Computed values

compound  symmetry  method  remark  E_mix (ref. Ca3Ag2Al7 and La3Ag2Al7, both R-3m) [meV/atom]
Al7Ag2La2Ca  R3m, rhombohedral  r2SCAN+rVV10  doubtful: it includes the strain energy of another functional's geometry  4.223
Al7Ag2LaCa2  R-3m, rhombohedral  r2SCAN-L  doubtful: it includes the strain energy of another functional's geometry  -1.210